Simulation summary

Q: What does HSE06 on r2SCAN geometries give for an In atom (bonded to 6 O; to 7 O without the defect; 2.64 Å from the defect) at an O vacancy (charge 0; the missing O was bonded to 4 In; nearest metals In at 1.9 Å, In at 2.1 Å, In at 2.2 Å, In at 2.6 Å and In at 3.6 Å) in amorphous In-Ga-O with In:Ga = 2:1 (remark: such values missed their lab check, which had only other elements; a learned potential made the glass; it may ionize in a larger cell)?
A: The nuclear quadrupole interaction constant C_Q(¹¹⁵In) is -241 MHz.